Compound  Symmetry  Case  Theory  Remark  Result
gaseous W(CO)(PH3)  -  name: carbonyl(phosphine)tungsten  B2GP-PLYP-D3(BJ)//ωB97X-D3(BJ)  -  electronic energy of the S = 2 state relative to the S = 1 state 0.56 eV
the V adatom on Si/V-terminated C40 VSi2(11-20)  -  ideal cut, lowest-energy termination  RPBE  not checked against measurements; its lowest form is V on Si's site plus Si adatom; uses lower magnetic states in which it wasn't relaxed; this ideal face wouldn't be stable in equilibrium  effective formation energy E_f,eff at T = 300 °C, referenced to the stoichiometric bulk 1.12 eV
Si(110), with one H on each top Si atom  -  etch step (*Si)(*SiH)2SiH + CF3(g) → (*Si)(*SiH)2Si• + CHF3(g) (CF3• taking H), 1.25 nm² cell  r2SCAN+rVV10  -  C-H distance at the transition state (a bond that the reaction forms) 1.88 Å; scissile Si–H bond length in the transition structure 1.55 Å
IrO2* → IrO* + O* on Ir(211)  -  -  r2SCAN+rVV10//rev-vdW-DF2  the same calculation in rev-vdW-DF2 missed its lab check  transition-state energy relative to the adsorbed reactant 0.49 eV
aqueous conversion of [Si(C7H4O3)(OH)3]⁻ (trigonal bipyramidal, singlet, ligand bound by 1 carboxyl O and 1 phenolic O) to [SiO(C7H4O3)(OH)]⁻ (tetrahedral, singlet, ligand bound by 1 carboxyl O and 1 phenolic O)  -  balanced by liquid water; ligand, in any protonation state: salicylate  r2SCAN-D4/SMD//B3LYP-D4 with no outer waters  not checked against measurements  ΔG⦵ at 25 °C 25.8 kJ/mol
gas-phase ligand exchange ScCp2Cl + AlH3 → ScHCp2 + AlH2Cl  -  -  PBE0-D3(BJ)//ωB97X-D3(BJ)  not checked against measurements  ΔH_rxn at 298 K 53.9 kJ/mol
fluorinated monoclinic HfO2(-111), with 18.3 F per nm²  -  ligand transfer F* + SiCl4 → Cl* + SiFCl3, which hands Cl to a top Hf atom (originally bonded to 5 F and 3 O; already with 2 Cl in place of as many F; already 2.8 Å from its original site), 1.31 nm² cell  r2SCAN+rVV10  the starting surface has a lower form; the surface is metastable, as it has a lower form  TS Bader partial charge on the reacting F atom -0.87 e; TS Bader partial charge on the reacting Si atom 3.04 e; TS Bader partial charge on the reacting Cl atom -0.63 e
4H-carborundum  P63mc, no. 186  carbon monovacancy adjacent to a hydrogen interstitial defect, 4H polytype, charge +1, Cs symmetry, local vibrational mode: the only one, mainly a stretch of Si-H  DFT-r2SCAN  may depend on the cell's size and k-points  kinetic energy distribution (KED) fraction for the H atom in the defect 0.95; angle between the c axis and the displacement of the defect H atom 16 °
amorphous SiBCN (hydrogen content 8 at.%, cell composition Si28B24N54C8H10)  -  one H2O molecule, at the bottleneck in one periodic cell, closest contact 1.63 Å between O of the gas and B of the glass, opening centred 1.7 Å from the nearest atom of the undisturbed structure  PBE0-D3(BJ) on r2SCAN+rVV10 geometries  not checked against measurements; the glass is a bond-switching model; for the intact gas, which may also react with the glass; the gas only turns or shifts at the saddle  overall permeation barrier along the optimal minimum-energy path (MEP) through the glass, referenced to the isolated gas species 0.18 eV; migration barrier from the lowest-energy site to the highest saddle point on the most favorable path through the glass 1.37 eV
SiO2(101) (α-cristobalite, 4.9 single silanols/nm²)  -  band of the bend of OH bonded to Si (mixed with the motion of the slab's own bonds; Si-O stretch of OH bonded to Si; the higher in wavenumber of 2 such; 3 modes per cell) at the reacting site before the step O-H* + Mo(NtBu)2(NMe2)2 → O-Mo(NtBu)2(NMe2)* + HNMe2, in-plane cell area of 1.6 nm²  DFT-PBEsol  such values missed their lab check in r2SCAN+rVV10  mean harmonic wavenumber weighted by IR intensity 983 cm-1
ZrO2 (polar orthorhombic Pca2₁) doped with Sb on 18.8% of the cation sublattice and charge-balanced by vacancies on 4.69% of O sites  -  unstressed, one Zr26Sb6O61 SQS, uniform polarization inversion, SA-type oxygen displacement across the cation planes, Pbcm structure on the path  r2SCAN+rVV10  -  average anion displacement relative to the cations 0.774 Å; anion effective charge Z_eff averaged over its displacement -2.16 e
gas-phase ion-pair dissociation e⁻ + Zr(SiCl3)Cl3 → Zr(SiCl3)Cl2⁺ (rearranged) + Cl⁻ + e⁻  -  -  r2SCAN-D4//ωB97X-D3(BJ)  not checked against measurements  thermochemical threshold Eth(0 K) 7.92 eV
an O vacancy in amorphous In-Ga oxide (In:Ga = 1:5)  -  180-atom sample no. 3  r2SCAN + transition-state theory  a learned potential made the glass; not checked against measurements; corrected for the glass's own relaxation  base-10 logarithm of the defect diffusivity in cm²/s at 100 °C in the +2 charge state -23.2; base-10 logarithm of the defect diffusivity in cm²/s at 200 °C in the +2 charge state -18.8; base-10 logarithm of the defect diffusivity in cm²/s at 300 °C in the +2 charge state -15.9; base-10 logarithm of the defect diffusivity in cm²/s at 400 °C in the +2 charge state -13.9
HF/fluorinated β-Ga2O3(010) (F_t 2.9 nm⁻², F_br 8.7 nm⁻²)  -  molecularly adsorbed at 0.73 per nm²  r2SCAN+rVV10  not checked against measurements; the surface is metastable, as it has a lower form  adsorbate binding energy Eb (more negative = stronger binding) -1.37 eV
ruthenium metal  P63/mmc, no. 194  Al_Ru–Al_Ru defect pair, 96-site supercell, pair separation 2.74 Å, lattice-site separation 2.65 Å, 4 common host neighbors  DFT-r2SCAN  -  V_rel(pair) − ΣV_rel(isolated defects) -0.1 Å^3; greatest distance moved by a host atom 0.04 Å; Al Bader charge 1.96 e; shortest Al-Ru interatomic distance 2.64 Å; distance of the aluminum atom from its nominal lattice position 0.05 Å
LuAgSi  P-62m, no. 189  geometry optimized at the r²SCAN level  r2SCAN+SOC  -  ρλ along the a axis at constant λ 107 ×10⁻¹⁶ Ω m²; ρ₀λ product along c (constant mean free path approximation) 51.2 ×10⁻¹⁶ Ω m²; resistivity scaling figure of merit ρλ (constant-λ approximation, from orientation-averaged σ) 78.5 ×10⁻¹⁶ Ω m²